formula & space group & case & functional & remark & result \\
\hline
CsRbH$_2$ & R$\bar{3}$m & (11$\bar{2}$0) face, film 10.7 angstroms in thickness & PBE+D4 & - & ionization energy 2.93 eV \\
sodium zinc antimonide & P4/nmm & (100) face, film 11.0 angstroms in thickness & DFT (LDA) & - & density of electronic states g(E) within roughly 0.2 eV on either side of the Fermi level 0.086 states/eV per atom \\
ZrTiNbN$_3$ & P3m1 & (11$\bar{2}$0) face, film 4.6 angstroms in thickness & DFT-PBEsol & - & density of electronic states g(E) within roughly 0.2 eV on either side of the Fermi level 0.617 states/eV per atom \\
In$_4$Sb$_2$AsP & P$\bar{4}$2m & - & DFT-PBE & - & V/N 32.1 Å³/atom \\
K$_2$NbBiO$_6$ & Fm$\bar{3}$m & $\mathrm{Mo_{Nb}}$, 1 out of 4 & WC & - & theoretical HOMO-LUMO gap 0.000 eV \\
SnGe$_2$CSi$_8$ & C2 & - & DFT (LDA) & - & V/N 19.1 Å³/atom \\
In$_2$TeSe & Cm & two-dimensional (2D) nanosheet, N = 2 layers & PBE+D3(BJ) & doubtful & EA 4.29 eV \\
TiSnO4 & I-4m2 & - & rigid-ion Morse (force field) & - & V/N 12.3 Å³/atom \\
TaMoS4 & Pmmn & - & r²SCAN+rVV10 & doubtful & density of electronic states g(E) within roughly 0.4 eV on either side of the Fermi level 0.380 states/eV per atom \\
W$_2$MoTeS$_2$Se$_3$ & - & two-dimensional (2D) nanosheet & DFT-PBEsol & doubtful & EA 3.80 eV \\
ZrSeTe & R3m & two-dimensional (2D) nanosheet, 1L & DFT-PBE & doubtful: it includes the strain energy of another functional's geometry & formation energy -1.01 eV per atom \\
Ti2AlAs & Imm2 & - & MACE-MPA-0 (machine-learned potential) & - & formation energy -0.50 eV per atom \\
RuFe2Pt & P4/mmm & - & DFT-PBEsol & - & density of electronic states g(E) within roughly 0.4 eV on either side of the Fermi level 1.049 states/eV per atom; highest spin moment of any atom 2.502 μ_B \\
TiSTe & P3m1 & two-dimensional (2D) nanosheet, N = 3 layers & DFT-PBE & - & theoretical energy gap 0.00 eV \\
Ti$_2$WGe$_6$ & C222 & - & PET-MAD-S 1.6 (machine-learned potential) & - & V/N 15.4 Å³/atom \\
CsRbKCrF$_6$ & F$\bar{4}$3m & - & PBEsol+U & - & highest spin moment of any atom 2.468 μ_B; Voigt–Reuss–Hill shear modulus 9.52 GPa; polycrystalline Young's modulus (Hill) 26.53 GPa; Γ-point frequency of the computational cell's topmost phonon branch 535.6 1/cm; Hill-averaged Poisson ratio 0.393; polycrystalline longitudinal elastic wave velocity v$_l$ 3.657 km s⁻¹ \\